{"formula": "Re₄Fe₂PtPd₃", "sg": "#99", "case": "on the lattice of Re4Fe2PtNi3", "xc": "GGA-PBEsol", "magnetization M [μ_B/atom]": 0.29}